DFT results

Si replacing C near the SiO2/4H-SiC interfaces on both polar faces (model 3) (6.4 Å deep in 4H-SiC from interface 1, SiO2 on the (0001) Si face, 4-fold Si-coordinated site) was studied in TASK (remark: one site in one model; the same calculation in HSE06 missed its lab check), where its Fermi level above the 4H-SiC VBM at which charge states +1 and 0 have equal formation energy equals 0.14 eV.